First-principles data

reaction MoCp(CO)(NO)* → MoCp(NO)* + CO* on Mo(110) by harmonic transition-state theory on RPBE//rev-vdW-DF2 => log10 of the forward rate constant in s⁻¹ at 200 °C 5.9, log10 of the forward rate constant in s⁻¹ at 300 °C 7.2, log10 of the forward rate constant in s⁻¹ at 400 °C 8.1, log10 of the reverse rate coefficient in s⁻¹ per surface site at 300 °C, for unit coverages of the reacting species 12.3